DFT results

[transition-state theory on optB88-vdW//r2SCAN+rVV10] amorphous HfO2 with 6.7 OH per nm², (cyclopentadienyl)tris(dimethylamido)hafnium adsorbed on a full inhibitor layer of trimethoxy(phenyl)silane (bound by SiPh(OMe)3 + H* → SiC8H11O2* + CH4O; 2.5 per nm²), 1.19 nm² cell, gas at 10 Pa (remark: not checked against measurements; one patch of a glass that a learned potential made; with estimated vibrations): base-10 logarithm of the equilibrium fractional coverage of the intact adsorbate at 250 °C, without reactions = -5.9